DFT results

beta-nickel monoaluminide, dilute Ru impurity by r2SCAN (remark: it replaces Ni) => enthalpy of dissolution per solute atom at saturation 0.34 eV, solute misfit volume 3.9 Å³ per solute atom
2H-molybdenum disulfide, Cl–H complex (Cl_S–H_i) by HSE06 => metastable (+1/+2) double donor level above the valence band 0.60 eV, metastable (+1/+2) double donor level below the conduction band 0.83 eV, metastable (0/+1) donor level above the valence band 0.51 eV, metastable (0/+1) donor level below the conduction band 0.92 eV
Hf6C5N [C2/m, monoclinic], (010) surface, terminated by Hf2C2 over Hf2C2 by r2SCAN => workfunction 3.45 eV
magnesium boron nitride [P4/mmm, tetragonal], N self-interstitial (N_i), in the growth regime where the defect forms most readily by r2SCAN with HSE06 band edges => formation energy ΔE_f with the Fermi level at the center of the bandgap 2.55 eV
BeSnAsP [I212121, orthorhombic], neutral P vacancy defect (VP), P-rich by r2SCAN => formation enthalpy 2.22 eV
AgSnO(AsO4) [C2/c, monoclinic], (110) surface, terminated by O over AgOAs by r2SCAN => shift of the outer O atoms toward the vacuum, relative to the slab midplane -0.27 Å
PrPtAl [Pnma], (100) surface, ending in Pr over Al by r2SCAN => shift of the outer Pr atoms toward the vacuum, relative to the slab midplane -0.15 Å
monoclinic zirconia, Nb–Sr complex (NbZr–SrZr) by PBE0 => (-2/-1) double acceptor level above the valence band 4.60 eV, (-3/-2) triple acceptor level above the valence band 5.24 eV